Calculations on K6ZnTe4 (space group P63mc, No. 186) with PET-OMat-S (machine-learned potential) yield a heat of formation of -1.0 eV per atom.
Experiment gives Se (P3221) a bulk modulus of 7.9 GPa (hexagonal, piston displacement). Calculations on t-Se with rev-vdW-DF2 yield a bulk modulus B_0 of 24 GPa.
Calculations on PbHgSSe (space group P4/mmm) with DFT-PBEsol yield an average volume per atom of 24 Å^3/atom.
With DFT-PBEsol, we obtain for TaWN2 (space group P-6m2) (-0.75% biaxial strain in the (10-10) plane) an average volume per atom of 10 Å^3/atom.
With DFT-PBEsol, we obtain for SbO2F (space group P42/mmc, No. 131) an average volume per atom of 15 Å^3/atom.
As measured, unstrained CaB2SnO6 (nordenskioldine, dolomite type, R-3) has a = 4.857, c = 16.066 Å. As measured, unstrained CaB2SnO6 (nordenskiöldine, dolomite type, R-3) has a density of 4.2 g/cm³ (natural mineral). With DFT-PBE, we obtain for dolomite-type CaB2SnO6 ((10-10) in-plane biaxial strain of -0.5%) a unit-cell edge length c of 16.27 Å, a density of 4.046 g/cc, an average nearest-neighbor distance of 1.556 Å, a shortest bond length from Sn to its first coordination sphere of 2.085 Å, a largest Sn–ligand distance in the first coordination shell of 2.092 Å and a strain perpendicular to the (10-10) plane of 0.328 %.
With PET-OMAD-S (machine-learned potential), we obtain for TaNbS5 (space group I4mm, No. 107) (under an applied pressure of 1 GPa) an average volume per atom of 33 Å^3/atom.
With DFT-PBE, we obtain for LaTiPt2 (space group Fm-3m, No. 225) (remark: not the ground state) a density of 11.63 g/cc, an average nearest-neighbor distance of 2.991 Å, a lattice parameter a of 6.907 Å and an average La-site bond length (8 nearest neighbors) of 2.991 Å.
With HSE06@PBE, we obtain for BiAlO3 (space group P63/mmc, No. 194) a computed direct band gap of 2.830 eV.
Calculations on ordered Sc0.75In0.25N (space group R-3m, No. 166) ((0001) in-plane biaxial strain of +1.6%) with DFT-PBE yield a lattice parameter a of 3.291 Å, a unit-cell edge length c of 31.21 Å, a density of 5.201 g/cc, an average nearest-neighbor distance of 2.289 Å, a shortest bond length from N to its first coordination sphere of 2.268 Å and a largest N–ligand distance in the first coordination shell of 2.349 Å.
With DFT-r2SCAN, we obtain for LiCuCoO2 (space group Pnma) a net magnetic moment μ of 0.0 μB/atom.
With DFT-PBEsol, we obtain for ordered Hf0.5Ti0.5NbN2 (space group Pmm2, No. 25) an average volume per atom of 10 Å^3/atom.
Calculations on Pd3In2CuSn2 (space group Pmm2, No. 25) with DFT-PBEsol yield an average DOS within approximately ±0.2 eV of the Fermi level of 0.356 states/eV per atom.
With r2SCAN+rVV10, we obtain for layered perovskite Sr2RuO4 (space group I4/mmm, No. 139) an average DOS within approximately ±0.2 eV of the Fermi level of 0.487 states/eV per atom.
Experiment gives HfO2 (phase not stated) a density of 10.2 g/cm³. Calculations on o-HfO2 (space group Pca21, No. 29) with DFT-PBEsol yield a lattice parameter a of 5.223 Å, a lattice parameter b of 5.018 Å, a unit-cell edge length c of 5.041 Å, a density of 10.58 g/cc, an average nearest-neighbor distance of 2.061 Å and a shortest bond length from O to its first coordination sphere of 2.033 Å.
With DFT-PBE, we obtain for CrFe4As2 (space group P42/mnm, No. 136) a net magnetic moment μ of 1.4 μB/atom.
With DFT-PBE, we obtain for PbSi3CGe3 (space group Pmm2, No. 25) ((100) in-plane biaxial strain of +2%) a computed band gap of 0.0 eV.
Calculations on CrReO6 (space group P4/mmm, No. 123) with DFT-r2SCAN yield an average volume per atom of 12 Å^3/atom.
Calculations on Ge6SiC5 (space group Cm, No. 8) (under an applied pressure of 4 GPa) with vdW-DF-cx yield an average DOS within approximately ±0.4 eV of the Fermi level of 0.188 states/eV per atom.
Calculations on NaAgCl2 (space group P-3m1, No. 164) with DFT-r2SCAN yield an average volume per atom of 22 Å^3/atom.
Calculations on ordered RuGe0.25Si0.75 (space group R3, No. 146) with MACE-MPA-0 (machine-learned potential) yield an average volume per atom of 14 Å^3/atom.
Calculations on PbSnP2 (space group P3m1, No. 156) with PBE+D3(BJ) (remark: doubtful: the cell is unstable against strain in DFT) yield an elastic stiffness constant C11 of 67.28 GPa, an elastic stiffness constant C12 of 16.36 GPa, an elastic stiffness constant C13 of 5.49 GPa, an elastic stiffness constant C33 of 36.49 GPa and an elastic stiffness constant C44 of -8.45 GPa.
Experiment gives unstrained AlTaO4 (alumotantite, Pbcn) a density of 7.47 g/cm³. Calculations on AlTaO4 (space group I41md, No. 109) ((001) in-plane biaxial strain of +3%) with DFT-PBE yield a lattice parameter a of 6.730 Å, a unit-cell edge length c of 5.862 Å, a density of 6.802 g/cc, an average nearest-neighbor distance of 1.928 Å, a shortest bond length from O to its first coordination sphere of 1.915 Å and a largest O–ligand distance in the first coordination shell of 2.062 Å.
Calculations on InSb (space group Immm, No. 71) ((100) biaxial strain, ε_∥ = -1.5%, ε_⊥ = 0) with DFT-PBEsol yield an average nearest-neighbor distance of 2.950 Å, a shortest bond length from Sb to its first coordination sphere of 2.950 Å and a largest Sb–ligand distance in the first coordination shell of 3.169 Å.